Calculated properties

crystal, space group, system, functional, remark, result
LaNiCuGa, R3m, "uniaxially strained by +3% along [1-100], zero transverse strain", r2SCAN meta-GGA, -, lowest Γ-point phonon frequency excluding acoustic modes (imaginary reported as negative) 78.45 cm-1
ScAgPtZn, F-43m, constrained to the ScRhPtZn lattice, r2SCAN meta-GGA, -, average nearest-neighbor distance 2.702 angstrom; avg. NN distance at the Ag site (8 neighbors) 2.702 angstrom
LuWO4, P2/c, at 10 GPa, DFT (PBEsol), without LO-TO splitting, highest Γ-point phonon frequency 863 cm-1
Ti2Zn5Ir, I4/mmm, -, PET-OMAD-S (machine-learned potential), -, G_VRH 43.20 GPa; Young's modulus (Voigt–Reuss–Hill average) 117.2 GPa; maximum zone-centre vibrational frequency of the computational cell 292.2 cm-1; Poisson's ratio (Hill) 0.357; polycrystalline longitudinal sound velocity 4.641 km s⁻¹; aggregate shear-wave velocity VS 2.191 km s⁻¹
SrMgBeN2, I4mm, -, SCAN+rVV10, -, calculated bandgap energy 0.46 eV
InAl3P3Sb, Pmm2, constrained to the GaAl3P3Sb lattice, HSE06 hybrid DFT, -, calculated smallest valence-to-conduction band gap at the same k-point 1.518 eV
strontium pyroantimonate weberite, -, "(001) biaxial strain, ε = -1.6%", r2SCAN meta-GGA, -, average volume per atom 13.4 Å^3/atom
NbVWSi6, Fmm2, -, DFT (PBEsol), -, formation enthalpy -0.51 eV/atom
Mg2Al3GaO8, Cm, -, HSE06 hybrid DFT, -, calculated bandgap energy 6.32 eV
half-Heusler TiIrAs, F-43m, pressure: 2 GPa, DFT (PBEsol), -, average volume per atom 16.7 Å^3/atom
SrCaAl2Si2O8F2, C2, "-2.25% biaxial strain in (010), no Poisson relaxation", r2SCAN meta-GGA, without LO-TO splitting, highest Γ-point phonon frequency 994 cm-1
HfNiTi2Si4, Pm, -, DFT (PBEsol), -, K0 134 GPa
TiSi4C5, I-4, +2.4% biaxial strain in the (001) plane, r2SCANh, -, calculated bandgap energy 2.79 eV
Sr4SeS3, Cmmm, -, DFT (PBEsol), -, direction-averaged hole mass mh (harmonic mean) 0.468 m₀; G_VRH 33.08 GPa; Young's modulus (Voigt–Reuss–Hill average) 81.62 GPa; maximum zone-centre vibrational frequency of the computational cell 232.9 cm-1; Poisson's ratio (Hill) 0.234; polycrystalline longitudinal sound velocity 4.894 km s⁻¹
cubic potassium zinc fluoride, -, -, DFT (PBEsol), -, lowest Γ-point phonon frequency excluding acoustic modes (imaginary reported as negative) 119.5 cm-1
InAl3Sb4, Pmm2, uniaxial strain ∥ [100]: +0.8%, PBEsol+D3, -, average volume per atom 30.4 Å^3/atom
TiAu5, Cmmm, pressure: 15 GPa, r2SCAN meta-GGA, -, largest Ti–ligand distance in the first coordination shell 2.839 angstrom; change in cell volume -7.679 %
Au2Cu2Sn, I4mm, -, MACE-MPA-0 (machine-learned potential), -, c44 23.93 GPa; Poisson's ratio (Hill) 0.445
ZrPtGa, P6_3/mmc, -, SOGGA, -, lowest Γ-point phonon frequency excluding acoustic modes (imaginary reported as negative) 67.36 cm-1
LuNbS4, C2/c, -, DFT (PBEsol), -, average volume per atom 20.2 Å^3/atom
Cs3KAg2As2, Pm, -, DFT (PBEsol), doubtful, static relative permittivity 12.9
CdB, R-3m, -, DFT (PBEsol), -, K0 116 GPa
ScSbNi2O6, R3, "(11-20) biaxial strain, ε = -0.5%", HSE06 hybrid DFT, not the ground state, calculated bandgap energy 4.25 eV
Al5P3BiSb, R3m, -, SOGGA, -, average volume per atom 23.8 Å^3/atom